Calculated properties

At the optB88-vdW level, cubic La3YO [Pm-3m] (at 0.5 GPa) (remark: without LO-TO splitting) shows a highest optical phonon frequency at Γ of 220 cm-1.

According to GGA-PBEsol, cubic Rb2KIrBr6 [Fm-3m] has an average high-frequency dielectric constant of 3.443, a static refractive index n(0) averaged over directions of 1.856 and a linear birefringence (e-ray index minus o-ray index) of 0.000.